First-principles data

Within r2SCAN meta-GGA, HfO<sub>2</sub> in the polar orthorhombic Pca2_1 phase ((101) film at -3% biaxial strain, lowest unconstrained path found for polarization reversal in 32 formula units) (remark: not checked against measurements; the path passes a structure below both polar states; the saddle is unconfirmed; its saddle is one of uniform reversal) is found to have a switching barrier of 19.2 meV per formula unit.
Within DFT (PBEsol), Al<sub>0.75</sub>Sc<sub>0.25</sub>N (wurtzite), Y content 16.7% of cation sites ((0001) film at +2% biaxial strain, one quasi-random Al28Sc12Y8N48 cell, lowest unconstrained path found for polarization reversal in 48 formula units) (remark: not checked against measurements) is found to have a switching barrier of 33.1 meV per formula unit.